ScLaB2O6 (space group R-3), Sr(La) center, 1 of 4 replaced by r2SCAN+D3(BJ)-ATM → total magnetic moment per cell 0.996 μB, highest spin magnetic moment among all atomic sites 0.058 μB
In3CoSc3Ge2 (space group P31m) by SOGGA11 → density of states within about 0.4 eV of the Fermi energy 0.467 states/eV per atom
Sb2SeTe2 (space group P2/m), sheet, 2 layers by r2SCAN+D3(BJ) → ionization energy 5.03 eV
Pd4PtFe5 (110) surface (space group P4/mmm), thickness t = 7.6 Å by r2SCAN → net magnetic moment μ 1.78 μB/atom
Al8AgCuRh2 (space group P-1), O(i) (q = 0) center, pure-element reservoirs, 24-atom supercell by HSE06 (remark: doubtful: it includes the strain energy of another functional's geometry) → ΔEf -2.76 eV
Sc3As2Te (space group P63/mmc), Te(Sc) (q = 0) center (next to 3 As and 3 Te), 48 atoms/cell by TM → density of states within about 0.4 eV of the Fermi energy 0.330 states/eV per atom
SnKH (space group Ama2) by PET-OMat-S+D3(BJ) (machine-learned potential) (remark: without LO-TO splitting) → top zone-centre optical mode 1406 cm-1
SnGa2I6 (space group R3) by HSE06+D3 → computed Eg^dir 2.674 eV, harmonic mean of the directional hole effective masses 1.128 m_0
Pt3TeS3Se2 (space group P3m1), neutral Te vacancy, 36-atom cell, from the pure elements by HSE06+D3(BJ) (remark: doubtful: it includes the strain energy of another functional's geometry) → ΔEf 2.43 eV
PbCaSr (space group Pnma), Sn(Pb) center, 1 of 8 replaced by r2SCAN+rVV10 (remark: doubtful: it includes the strain energy of another functional's geometry) → substitutional energy -0.17 eV
La4N2SSe2 (010) surface (space group C2/m), thickness t = 4.0 Å by HSE06 → conduction band minimum below the vacuum level 1.89 eV
Zr2O (space group P-31m), Va(O) (q = 0) center (site 2 of 2), 27 atoms/cell by LDA (remark: doubtful: the average over energy may be far from the value at the Fermi level itself, and can even change the other way) → density of states within about 0.4 eV of the Fermi energy 0.569 states/eV per atom